First-principles data

B3LYP-D4/C-PCM with no outer waters run on uncharged aqueous species [ReO2(O2)(OH)(H2O)], roughly octahedral, singlet, ligand bound by 2 O; ligand, in any protonation state: peroxide finished: O–H bond length of the H with the most positive partial charge = 0.974 Å, zero-point energy correction = 132.2 kJ mol⁻¹, CN_Re = 6
B3LYP-D4/C-PCM with no outer waters run on aqueous [Pd(C6H4N3)(H2O)3]⁺, square planar, singlet, ligand bound by 1 ring N; ligand, in any protonation state: benzotriazole finished: O–H bond length of the H with the most positive partial charge = 0.974 Å, zero-point energy correction = 455.2 kJ mol⁻¹, CN_Pd = 4
B3LYP-D4/C-PCM with no outer waters run on HCO3⁻ in water, singlet, protonated at O; ligand, in any protonation state: carbonate finished: O–H bond length of the H with the most positive partial charge = 0.972 Å, zero-point energy correction = 67.7 kJ mol⁻¹
B3LYP-D4/C-PCM with no outer waters run on [Fe(C2H3O2)(H2O)5]²⁺(aq), octahedral, sextet, ligand bound by 1 carboxyl O; ligand, in any protonation state: acetate finished: O–H bond length of the H with the most positive partial charge = 0.973 Å, zero-point energy correction = 456.9 kJ mol⁻¹, CN_Fe = 6
B3LYP-D4/C-PCM with no outer waters run on [Ge(C6H4O2)(OH)4]²⁻(aq), octahedral, singlet, ligand bound by 2 phenolic O; ligand, in any protonation state: catecholate finished: O–H bond length of the H with the most positive partial charge = 0.968 Å, zero-point energy correction = 366.8 kJ mol⁻¹, CN_Ge = 6
B3LYP-D4/C-PCM with no outer waters run on [Fe(C6H5O7)(OH)(H2O)2]⁻ in aqueous solution, octahedral, sextet, ligand bound by 1 alcohol O and 2 carboxyl O, protonated at carboxyl O; ligand, in any protonation state: citrate finished: O–H bond length of the H with the most positive partial charge = 0.971 Å, zero-point energy correction = 468.4 kJ mol⁻¹, CN_Fe = 6
B3LYP-D4/C-PCM with no outer waters run on monocation [MnF(OH)(H2O)4]⁺ in water solution, octahedron, 2S+1 = 5 finished: O–H bond length of the H with the most positive partial charge = 0.972 Å, zero-point energy correction = 295.8 kJ mol⁻¹, CN_Mn = 6
B3LYP-D4/C-PCM with no outer waters run on uncharged aqueous species [BiF3(H2O)2], spin singlet, distorted square-pyramidal coordination finished: O–H bond length of the H with the most positive partial charge = 0.972 Å, zero-point energy correction = 134.4 kJ mol⁻¹, CN_Bi = 5